Computed values

According to PBE, the (110) surface of rock-salt SnSb [Fm-3m] (8.6 Å film) (remark: doubtful: it includes the strain energy of another functional's geometry) has a specific surface energy of 0.2 J m⁻².
At the BLYP level, the (11-20) CuNiSeTe surface [R3m, rhombohedral] (slab thickness = 5.5 Å) (remark: doubtful: it includes the strain energy of another functional's geometry) shows a specific surface energy of 0.4 J m⁻².
At the revPBE level, the (11-20) wurtzite boron nitride surface (slab thickness = 5.1 Å) (remark: doubtful: it includes the strain energy of another functional's geometry) shows a specific surface energy of 1.9 J m⁻².
At the PBEsol level, the (1 0 0) CaCO surface [I4mm, tetragonal] (slab thickness = 7.2 Å) shows a specific surface energy of 0.5 J m⁻².
According to AM05, the (1 0 0) ordered Sc0.75In0.25N surface [I4/mmm, tetragonal] (slab thickness = 9.0 Å) (remark: doubtful: it includes the strain energy of another functional's geometry) has a specific surface energy of 1.2 J m⁻².
According to PBEsol, the (1 0 0) titanium monosilicide surface [Cmmm, orthorhombic] (slab thickness = 10.9 Å) has a specific surface energy of 1.7 J m⁻².
At the r²SCAN level, the (1 1 0) ordered PtGe0.5Si0.5 surface [Pmc21, orthorhombic] (slab thickness = 9.3 Å) (remark: doubtful: it includes the strain energy of another functional's geometry) shows a specific surface energy of 1.0 J m⁻².
At the PBE level, the (0 1 0) GeSi2N4 surface [P21/m, monoclinic] (slab thickness = 7.4 Å) (remark: doubtful: it includes the strain energy of another functional's geometry) shows a specific surface energy of 2.4 J m⁻².
At the r²SCAN level, the (1 0 0) sodium nitrite surface [Imm2, orthorhombic] (slab thickness = 5.3 Å) shows a specific surface energy of 0.3 J m⁻².
According to MACE-MPA-0 (machine-learned potential), the (0 0 1) Cr3S4-type tricobalt tetraselenide surface (slab thickness = 10.6 Å) has a specific surface energy of 0.9 J m⁻².
According to PW91, the (10-10) ordered Hf0.5Zr0.5 surface [R-3m, rhombohedral] (slab thickness = 6.3 Å) (remark: doubtful: it includes the strain energy of another functional's geometry) has a specific surface energy of 1.6 J m⁻².
At the PBE level, the (10-10) ordered Mg0.5Zn0.5Se surface [P63mc, hexagonal] (slab thickness = 10.8 Å) shows a specific surface energy of 0.5 J m⁻².
At the PBEsol level, the (1 1 0) MnFe2Co surface [P4mm, tetragonal] (slab thickness = 5.9 Å) shows a specific surface energy of 3.0 J m⁻².
At the vdW-DF level, the (0 1 0) PtPdSi2 surface [Pmc21, orthorhombic] (slab thickness = 12.2 Å) (remark: doubtful: it includes the strain energy of another functional's geometry) shows a specific surface energy of 1.7 J m⁻².
At the PBE level, the (110) surface of TiMoNi4 [C2/m] (5.0 Å film) (remark: doubtful: it includes the strain energy of another functional's geometry) shows a specific surface energy of 2.9 J m⁻².
At the MACE-MPA-0 (machine-learned potential) level, the (11-20) LaAgCu surface [P-6m2, hexagonal] (slab thickness = 6.9 Å) shows a specific surface energy of 0.9 J m⁻².
At the PET-OMAD-S (machine-learned potential) level, the (0 1 0) tantalum pentoxide surface [Pmmn, orthorhombic] (slab thickness = 6.6 Å) (remark: doubtful) shows a specific surface energy of 0.8 J m⁻².
According to PBE, the (11-20) ordered Cd0.5Hg0.5Te surface [P3m1, trigonal] (slab thickness = 4.7 Å) has a specific surface energy of 0.1 J m⁻².
According to PBE+D3(BJ), the (0 1 0) InAl2P3 surface [Imm2, orthorhombic] (slab thickness = 17.8 Å) (remark: doubtful: it includes the strain energy of another functional's geometry) has a specific surface energy of 1.2 J m⁻².
According to LDA, the (11-20) CuPt-ordered In0.5Al0.5P surface [R3m, rhombohedral] (slab thickness = 4.0 Å) (remark: doubtful: it includes the strain energy of another functional's geometry) has a specific surface energy of 0.8 J m⁻².
At the PBEsol level, the (1 0 0) HfTiGe2Si2 surface [C2, monoclinic] (slab thickness = 6.5 Å) shows a specific surface energy of 1.8 J m⁻².
At the PET-OMat-S (machine-learned potential) level, the (0 1 0) MoMn surface [Cmmm, orthorhombic] (slab thickness = 4.2 Å) shows a specific surface energy of 2.6 J m⁻².
According to PET-MAD-S 1.6 (machine-learned potential), the (10-10) Zr3CN2 surface [P-3m1, trigonal] (slab thickness = 5.6 Å) has a specific surface energy of 2.8 J m⁻².
At the WC level, the (1 1 0) pyrite-type zinc diselenide surface [Pa-3, cubic] (slab thickness = 4.5 Å) (remark: doubtful: it includes the strain energy of another functional's geometry) shows a specific surface energy of 0.5 J m⁻².
At the r²SCAN level, the (0 0 1) cubic sodium thioantimonate surface (slab thickness = 14.2 Å) shows a specific surface energy of 0.3 J m⁻².
According to r²SCAN, the (1 0 0) zirconia surface [P42/nmc, tetragonal] (slab thickness = 5.4 Å) has a specific surface energy of 1.9 J m⁻². In the lab, ZrO2 (tetragonal, P42/nmc) shows a mean surface energy of 0.9 J/m² (nanostructure, surface enthalpy, nanocrystalline samples, area from XRD crystallite size, oxide melt solution calorimetry).
According to CHGNet 0.3.0 (machine-learned potential), the (0 1 0) ordered In0.75Ga0.25P surface [Cm, monoclinic] (slab thickness = 4.1 Å) has a specific surface energy of 0.2 J m⁻².
At the PBE level, the (1 0 0) ordered Sc0.6In0.4N surface [C2/m, monoclinic] (slab thickness = 4.6 Å) (remark: doubtful: it includes the strain energy of another functional's geometry) shows a specific surface energy of 2.1 J m⁻².
At the PBEsol level, the (0 0 1) hafnium phosphide surface [Fm-3m, cubic] (slab thickness = 7.9 Å) (remark: doubtful: it includes the strain energy of another functional's geometry) shows a specific surface energy of 0.9 J m⁻².
According to PBEsol, the (1 0 0) CoNi2Si6 surface [I4/mmm, tetragonal] (slab thickness = 5.7 Å) (remark: doubtful: it includes the strain energy of another functional's geometry) has a specific surface energy of 1.9 J m⁻².
According to r2SCAN+D4, the (1 1 0) BaMg2N2 surface [P2/m, monoclinic] (slab thickness = 8.0 Å) (remark: doubtful: it includes the strain energy of another functional's geometry) has a specific surface energy of 0.3 J m⁻².
At the SevenNet-0 (machine-learned potential) level, the (001) surface of B20 NiSi [P213] (4.5 Å film) shows a specific surface energy of 0.7 J m⁻².